First-principles data

Hf4NbC3N2 in Imm2 | PET-OMAD-S (machine-learned potential) | Hill shear modulus 168.2 GPa | VRH Young's modulus 411.9 GPa | polycrystalline Poisson's ratio ν (Hill average) 0.225 | longitudinal sound velocity vl (polycrystalline) 6.180 km s⁻¹ | transverse sound velocity vt of the polycrystalline aggregate 3.683 km s⁻¹ | θD from the mean sound velocity 535.2 K